First-principles data

According to WC, tetragonal CdZn2SSe2 (space group I-4m2) (remark: doubtful: it includes the strain energy of another functional's geometry) has an E_f of -0.66 eV/atom.
At the PW91 level, PtRhCu6 (space group P-6m2) shows an E_f of -0.01 eV/atom.
According to LDA, tetragonal B3N2P (space group I-4m2) (remark: doubtful: it includes the strain energy of another functional's geometry) has an E_f of -0.80 eV/atom.
At the PET-MAD-S 1.6 (machine-learned potential) level, cubic NbRh3 (space group Pm-3m) shows an E_f of -0.58 eV/atom.
At the BLYP level, Ti2AlC MAX phase shows an E_f of -0.81 eV/atom.
According to r2SCAN, tetragonal HfV3N4 (space group P4/mmm) has an E_f of -1.28 eV/atom.
At the PBE level, VNbCB (space group R3m) shows an E_f of -0.49 eV/atom.
At the PBEsol level, AlBN2 (space group P-4m2) shows an E_f of -1.14 eV/atom.
At the PBEsol level, AlB2-type HfB2 (space group P6/mmm) shows an E_f of -1.08 eV/atom. When HfB2 (P6/mmm) is measured, the formation enthalpy is -329 kJ/mol (298 K).
At the PET-MAD-S 1.6 (machine-learned potential) level, trigonal GaB2P3 (space group P3m1) shows an E_f of -0.28 eV/atom.
At the PBE level, tetragonal In2AlPSb2 (space group I-4m2) shows an E_f of -0.15 eV/atom.
According to PBEsol+SOC, rock-salt ZrN (space group Fm-3m) (remark: doubtful: it includes the strain energy of another functional's geometry) has an E_f of -1.97 eV/atom. Experiment gives it a formation enthalpy of -365.3 kJ/mol (298.15 K).
At the PBE level, half-Heusler HfNiSn (space group F-43m) shows an E_f of -0.64 eV/atom.
At the revPBE+D3(BJ) level, trigonal CaAl2Ge2 (space group P-3m1) shows an E_f of -0.40 eV/atom.
At the WC level, rhombohedral Ca2N (space group R-3m) (remark: doubtful: it includes the strain energy of another functional's geometry) shows an E_f of -1.05 eV/atom.
At the PBEsol level, LaIrSi3 (space group I4mm) shows an E_f of -0.92 eV/atom.